Formula & Space group & System & Functional & Remark & Result \\
\hline
B1 MgO & - & Re at the Mg position, charge +3, spin 1, about D4h symmetry, nucleus: Re with 6 O at 1.95 to 2.02 Å, part of the defect and with the most spin & r2SCAN on HSE06 geometries & transition-metal guests' couplings missed their lab check; the orbital term is left out, and may be large & anisotropic ¹⁸⁷Re hyperfine constant b (A∥ = a + 2b) 109 MHz \\
reaction Rh(Cp)* → Rh(cyclo[CCHCHCHCH])* + H* on Si-terminated MnP-type RhSi(011) (axes b < a < c) precovered with 15.2 Si per nm² & - & 1.58 nm² cell & rev-vdW-DF2 & this method missed its lab check on clean surfaces' barriers; the surface itself rearranges & activation barrier relative to the adsorbed reactant 1.36 eV \\
CH$_3$OH adsorbed on (CH$_3$)$_3$CN-precovered Mo(321) with 3.0 (CH$_3$)$_3$CN per nm² & - & 1.67 nm² cell & rev-vdW-DF2 & this method missed its lab check on clean surfaces; the layer has a lower arrangement that the search missed; the search may have missed a lower arrangement of the layer & E$_{ads}$ (negative if bound) -0.87 eV \\
bare (111)-oriented Ir & - & loss peak (mostly the O-C stretch of CH3 bonded to O) in the infrared difference spectrum (after less before, reacting groups only, field normal to the surface, 20 cm-1 line width) of the step OMe* + H* → MeOH (earlier: MeOH dissociates at a bond to H), 1.0 nm² cell & r2SCAN+rVV10 & not checked against measurements; the product may have lower forms & I$_{IR}$ lost per cell (one line of equal height) 6.7 km/mol \\
4H-SiC & - & B at the C position adjacent to Sc at the Si position, in its lowest form at each charge & r²SCAN & not checked against measurements & defect relaxation volume for q = 0 11.8 Å^3; biaxial strain coefficient of the formation energy, (001) plane, tensile strain positive, charge state q = 0 -299 meV/%; dE_f/dε for uniaxial stress ∥ [100] (ε > 0 in tension, q = 0, min. over orientations) -178 meV/%; highest slope of formation energy vs. tensile strain among defect orientations, uniaxial stress along [100], charge 0 -90 meV/% \\
In-Ga-Zn oxide (amorphous, 2:1:3 metal atomic ratio) & - & O atom (bonded to 1 In and 3 Zn; 3.02 Å from the defect) at interstitial H (charge -1; as a hydroxyl; nearest metals Zn at 2.2 Å, In at 2.4 Å, In at 2.6 Å, Zn at 2.7 Å and Zn at 2.8 Å) & HSE06 on r2SCAN geometries & such values missed their lab check; a learned potential made the glass; it may ionize in a larger cell; metals trap two of the electrons, and in HSE06 such forms are almost never as stable as charge +1 & ¹⁷O QCC (C_Q) 1.63 MHz \\
amorphous indium gallium oxide with an atomic In:Ga ratio of 1:5 & - & In atom (with a share of the trapped electrons; neighbours O at 2.16, 2.19, 2.48 and 2.56 Å; nearest metal Ga at 2.61 Å; 1.82 Å from the defect) at an O vacancy with one H 3.2 Å away (charge -1; as H on metal; the missing O was bonded to 3 Ga; the metals nearest to the vacant site are Ga at 1.6 Å, In at 1.8 Å, Ga at 2.1 Å, Ga at 3.1 Å and Ga at 3.4 Å) & LAK on r2SCAN geometries & such values missed their lab check, which had only other elements; a learned potential made the glass; metals trap two of the electrons, and in HSE06 such forms are almost never as stable as charge +1; the sign means little, as η is near 1 & ¹¹⁵In NQCC (C_Q) 301 MHz; quadrupole asymmetry parameter η 0.96 \\
the gas-phase ligand exchange ZrCl4 + Ga(CH3)3 → Zr(CH3)Cl3 + Ga(CH3)2Cl & - & - & CCSD(T)//ωB97X-D3(BJ) & not checked against measurements & Δ$_r$H(298 K) 39.8 kJ/mol \\
the gas-phase insertion Ti(CH3)Cl3 + SiCl2 → Ti(SiCl2CH3)Cl3 & - & - & transition-state theory with Eckart tunneling on ωB97M-V//ωB97X-D3(BJ) & this method missed its lab check on rates; may be far slower at low pressure & log10(k$_∞$/cm³ molecule⁻¹ s⁻¹) at 100 °C -14.8; log10(k$_∞$/cm³ molecule⁻¹ s⁻¹) at 200 °C -14.8; log10(k$_∞$/cm³ molecule⁻¹ s⁻¹) at 300 °C -14.7; log10(k$_∞$/cm³ molecule⁻¹ s⁻¹) at 400 °C -14.7 \\
In-Ga-Zn oxide (amorphous, 1:1:2 metal atomic ratio) & - & In atom (bonded to 5 O; 2.26 Å from the defect) at an O vacancy (charge +2; the missing O was bonded to 2 In and 2 Zn; nearest metals Zn at 1.8 Å, In at 2.3 Å, In at 2.3 Å, Zn at 2.8 Å and Ga at 3.3 Å) & LAK on r2SCAN geometries & such values missed their lab check, which had only other elements; a learned potential made the glass & ¹¹⁵In NQCC (C_Q) 245 MHz \\
hexagonal La$_2$O$_3$ & No. 164 & Ge at the La position, charge -2, spin 1/2, about C1 symmetry, nucleus: La with 7 O at 2.34 to 2.81 Å, 3.89 Å from the atom with the most spin & r2SCAN on HSE06 geometries & this charge is never the stable one; the isotropic part lacks core polarization & isotropic hyperfine constant a$_{iso}$ of ¹³⁹La 17.4 MHz; anisotropic ¹³⁹La hyperfine coupling constant b (A∥ = a + 2b) 1.89 MHz \\
SiH$_3$Cl* scission to SiH$_3$* + Cl* on Si-terminated PtSi (011) (axis convention b < a < c) precovered by 5.1 F nm⁻² & - & 1.58 nm² cell & harmonic transition-state theory on r2SCAN+rVV10//rev-vdW-DF2 & the same calculation in rev-vdW-DF2 missed its lab check on clean surfaces' barriers & log10 k$_f$(200 °C) in s⁻¹ -4.2; log10 k$_f$(300 °C) in s⁻¹ -1.5; log10 k$_f$(400 °C) in s⁻¹ 0.4; base-10 logarithm of the reaction probability per incident gas molecule at 300 °C, if not blocked by the layer -13.5 \\
Cu(hfac)(vtms) adsorbed on Al-terminated θ-CuAl2(001) precovered with 1.6 CH3CH(CH2)CH3 per nm² & - & 1.83 nm² cell, hfac: hexafluoroacetylacetonate, vtms: vinyltrimethylsilane, SiC5H12 & rev-vdW-DF2 & the layer has a lower arrangement that the search missed & shortest Cu–Al bond length between adsorbate and surface 2.43 Å; shortest O–Al bond length between adsorbate and surface 1.80 Å; shortest C–Al bond length between adsorbate and surface 2.18 Å; length of the longest Cu-C bond within the adsorbed species 2.10 Å; r$_{max}$(C–C), adsorbate-internal bonds 1.53 Å; length of the longest C-Si bond within the adsorbed species 1.89 Å \\
amorphous HfO2 with 6.7 OH per nm² & - & recoil ejection of Hf from the surface, kick along the outward normal to the Hf atom, which has 7 Hf-O bonds to the surface and lies 4.27 Å below the highest atom, 1.19 nm² cell at 0 K & HSE06 on r2SCAN geometries & not checked against measurements; a learned potential made the glass & frozen-geometry removal energy E$_{rem}$ of neutral Hf 24.68 eV \\
Mo$_2$C (molybdenum carbide) & No. 60 & Ge impurity, rich limits set by the pure elements or spontaneous vacancies, ignoring other compounds & optB86b-vdW on r2SCAN geometries & the same calculation in r2SCAN missed its lab check & Q (V_Mo mechanism, equilibrium, Mo-rich, from the most stable site) 5.09 eV; Q (V_Mo mechanism, equilibrium, C-rich, from the most stable site) 4.82 eV \\
reaction ZrCp2Cl2* + H* → ZrCpCl2* + CpH* on Al-terminated D023-ZrAl3(110) & - & - & r2SCAN+rVV10//rev-vdW-DF2 & this method puts whole depositions too far uphill & reaction energy at infinite separation of the adsorbed species -0.29 eV \\
the reaction HF* + O* → OH* + F* on Pt(111) & - & - & harmonic transition-state theory on optB88-vdW//rev-vdW-DF2 & the same calculation in rev-vdW-DF2 missed its lab check on barriers & common logarithm of the rate constant of the forward reaction in s⁻¹ per site, at 200 °C and unit coverages 5.5; common logarithm of the rate constant of the forward reaction in s⁻¹ per site, at 300 °C and unit coverages 6.5; common logarithm of the rate constant of the forward reaction in s⁻¹ per site, at 400 °C and unit coverages 7.2 \\
reaction Rh(C2H4)2(acac)* → Rh(C2H4)2* + acac* on Rh(211) precovered with 1.7 acac per nm² & - & 1.78 nm² cell, acac: acetylacetonate & harmonic transition-state theory on rev-vdW-DF2 & this method missed its lab check on clean surfaces' barriers; a lower path may have been missed; any barrier to entering the layer is left out; DFT didn't follow the whole path; may be too fast, as any rise to the separated fragments isn't counted & base-10 logarithm of the reaction probability per incident gas molecule at 300 °C, if not blocked by the layer 0.0 \\
monoclinic ZrO$_2$ & - & Si at the Zr position adjacent to an interstitial F atom, charge -1, C1 symmetry & r²SCAN & - & d(Si–F) at the defect 1.538 Å; total magnetic moment (spin contribution) 0 μB \\
three-coordinated Si dangling-bond site (all three neighbours O) near the interface of SiO$_2$ on a Si(001) substrate, interface model 3 & - & 3.6 Å into the amorphous SiO2 from interface 2, total charge 0, reaction: Si-H + NH3 → Si-NH2 + H2 & RPBE & one path at one site in one model; the products have a lower arrangement; not checked against measurements & backward barrier 1.52 eV \\
interstitial H near the interface of Al2O3 on Ge(001) & - & 0.0 Å into the amorphous Al2O3 from interface 2, the lower (001) face of Ge against Al2O3, bonded to 1 O at charge +1, bonded to 1 Ge at charge -1 & HISS & one site in one model; one charge is only metastable; its depth differs with its charge; the same calculation in HSE06 missed its lab check & ε(+1/-1) − E$_{VBM}$, Ge 1.03 eV \\
surface reaction Al(CH$_3$CH(CH$_2$)CH$_3$)2Cl(ads) → Al(CH$_3$CH(CH$_2$)CH$_3$)Cl(ads) + CH$_3$CH(CH$_2$)CH$_3$(ads) on NiAl(100) with Al termination & - & - & rev-vdW-DF2 & this method puts whole depositions too far uphill & reaction energy at infinite separation of the adsorbed species -0.51 eV \\
YAl$_3$N$_4$ (yttrium aluminum nitride) & No. 8 & Re at the Y position, an ordered alloy & HSE & - & shortest Re–N separation, defect charge +1 1.89 Å; rhenium displacement from the lattice site in the +1 charge state 0.24 Å; shortest Re–N separation, defect charge 0 1.95 Å; rhenium displacement from the lattice site in the 0 charge state 0.21 Å; shortest Re–N separation, defect charge -2 1.81 Å; rhenium displacement from the lattice site in the -2 charge state 0.61 Å \\
ZrSi$_2$ (zirconium silicide) & No. 63 & C49 structure, axes c < a < b, in tension along [010], other stresses relaxed & r²SCAN & - & true axial stress σ$_t$ under 1% tensile strain 1.54 GPa; true axial stress σ$_t$ under 2.5% tensile strain 3.79 GPa; true axial stress σ$_t$ under 5% tensile strain 7.31 GPa; true axial stress σ$_t$ under 7.5% tensile strain 10.3 GPa; true axial stress σ$_t$ under 10% tensile strain 13.0 GPa; true axial stress σ$_t$ under 12.5% tensile strain 15.5 GPa \\